ordered ScIn$_{0.5}$Ga$_{0.5}$O$_3$ (space group R3, No. 146) (-2.25% [11-20] uniaxial strain) was studied in WC, where its calculated electronic band gap equals 3.1 eV.
W$_2$MoSi$_6$ (space group C222, No. 21) was studied in DFT (PBE), where its average volume per atom equals 14 Å3/atom.